First-principles data

Crystal; Symmetry; System; Theory; Remark; Result
Ir(MeCp)(chd) adsorbed on Ir(211) precovered with 7.7 NH per nm²; -; 1.82 nm² cell, chd: 1,3-cyclohexadiene; rev-vdW-DF2; an adsorbate's ring lies on the surface, and has nearly left its metal; "nearest-neighbour distance from adsorbate Ir to surface Ir 2.56 Å; shortest C–Ir bond length between adsorbate and surface 2.13 Å; maximum C-C bond length within the adsorbate 1.54 Å; longest Ir-C bond length in the adsorbate 2.19 Å"
Al₃Sc; Pm-3m; Ga randomly substituted for Al, 5.8 per 100 lattice sites, or 8% of the Al sites; DFT-PBEsol; -; "typical Ga–Ga nearest-neighbor distance 3.31 Å; typical shortest Ga–Sc distance for each Ga atom 2.85 Å; typical shortest Ga–Al distance for each Ga atom 2.87 Å; typical Sc–Sc nearest-neighbor distance 4.04 Å; typical shortest Sc–Al distance for each Sc atom 2.87 Å; typical Al–Al nearest-neighbor distance 2.87 Å"
4H-SiC; P6₃mc; C-site Cl neighboring Si-site P, 4H polytype, charge -1, spin 1/2, on the hexagonal site of C and the quasi-cubic site of Si, about C1 symmetry, nucleus: Si with 4 C at 1.88 to 1.90 Å, 2.67 Å from the atom with the most spin; DD-PBE0 on HSE06 geometries; the isotropic part lacks core polarization; "isotropic part of the ²⁹Si hyperfine tensor -2.77 MHz; anisotropic part b of the silicon-29 hyperfine interaction (where A∥ = a + 2b) -2.00 MHz"
I-terminated Ge(100)-(2×1), one I per dimer atom; -; etch step (*Ge)2(*GeI)GeI + HF(g) → (*Ge)2GeIF + *GeHI (HF breaking the Ge-Ge dimer bond), 1.28 nm² cell; r2SCAN+rVV10; -; "Ge-F separation at the saddle point (bond formed in the reaction) 2.00 Å; Ge-H separation at the saddle point (bond formed in the reaction) 1.77 Å; r(F-H) at the TS, bond broken 1.15 Å; Ge-Ge interatomic distance at the saddle point, a bond the reaction breaks 3.31 Å; lower bound on the imaginary-mode wavenumber of the transition state 734 cm^-1"